First-principles data

## fourth transition state in the aqueous cleavage of the Si-O bond of SiF3-OSi(OH)2F (a cluster model of SiO2) by acid hydrolysis with H3O⁺, 3 further explicit waters, etchant at 1 mol/L, associative path; at this point: Si-O breaks
B3LYP-D4/C-PCM results
Si(central)–O(leaving) bond length: 2.423 Å
imaginary frequency magnitude: 35 1/cm

## Sc/V co-substituted rutile TiO₂ (1 Sc and 1 V per 8 f.u., each replacing one Ti), lowest arrangement found, stress-free, space group P1, the ideal rutile cell's axes a ≤ b
LDA results
remark: the same calculation in r2SCAN+rVV10 missed its lab check; the cell is polar, so this may be a frozen ferroelectric's response; undoped rutile TiO2 comes out much too soft
soft TO mode frequency for E ∥ a: 211 1/cm
soft-mode wavenumber along b: 99 1/cm
wavenumber of the soft transverse optical phonon polarised along c: 195 1/cm
soft-mode share of the a-axis lattice permittivity: 0.47
fraction of the b-axis ionic permittivity due to the soft mode: 0.12
c-axis soft-mode contribution normalized to the c-axis ionic dielectric constant: 0.22

## bare (001) face of TiSi₂ in the C54 structure (Strukturbericht notation), reaction [CH3O]* + Hf(NMe2)4 → NMe2* + [CH3O]Hf(NMe2)3 (Hf(NMe2)4 = tetrakis(dimethylamido)hafnium) at a full inhibitor layer of trimethoxy(propyl)silane (bound by Si(nPr)(OMe)3 → SiC5H13O2* + CH3O*; 1.3 per nm²), 1.57 nm² cell
r²SCAN+rVV10 results
remark: not checked against measurements; a higher saddle may lie on the way; an unconfirmed saddle; the slab has a lower form
transition-state level, with the zero of energy at the separated reactants: 0.32 eV
E_a from the adsorbed state: 1.11 eV

## a-HfO₂ with Pt(111) top and bottom electrodes, Pt atom (bonded to 12 Pt at 2.74 to 2.83 Å; 4.6 Å into the electrode from the electrode's outer plane) in a stack
LAK ΔSCF on r²SCAN geometries results
remark: atoms' shifts narrowly missed their lab check; one small model of the interface; the stack has a lower, rebuilt form
ΔBE (Pt 4f, vs. electrode-interior mean): 0.01 eV